Computed values

According to r2SCAN, Y2NiTe (space group Cmcm) has a CIE 1976 lightness of 68, a color coordinate a* of -2, a b* value of 6 and a C* (CIELAB color) of 6.
At the r2SCAN level, cubic PdGaSi (space group F-43m) shows a CIE 1976 lightness of 74, a color coordinate a* of 6, a b* value of -8 and a C* (CIELAB color) of 10.
According to r2SCAN, hexagonal SrPd₃Al₂ (space group P6/mmm) has a CIE 1976 lightness of 87, a color coordinate a* of -1, a b* value of 12 and a C* (CIELAB color) of 12.
At the r2SCAN level, InGa4Al (space group C2/m) shows a CIE 1976 lightness of 90, a color coordinate a* of 0.00, a b* value of 1 and a C* (CIELAB color) of 1.
At the r2SCAN level, orthorhombic W₃CrB₂ (space group Fmm2) shows a CIE 1976 lightness of 78, a color coordinate a* of 1, a b* value of 1 and a C* (CIELAB color) of 2.
According to r2SCAN, tetragonal Mg₄NiCu₃ (space group P4/mmm) has a CIE 1976 lightness of 89, a color coordinate a* of -2, a b* value of -1 and a C* (CIELAB color) of 2.
At the r2SCAN level, tetragonal YZr₄Co₅ (space group P4/mmm) shows a CIE 1976 lightness of 74, a color coordinate a* of -1, a b* value of -3 and a C* (CIELAB color) of 3.
According to r2SCAN, tetragonal Sr₂ScPt₄Ge₃ (space group P-4m2) has a CIE 1976 lightness of 72, a color coordinate a* of -1, a b* value of 2 and a C* (CIELAB color) of 2.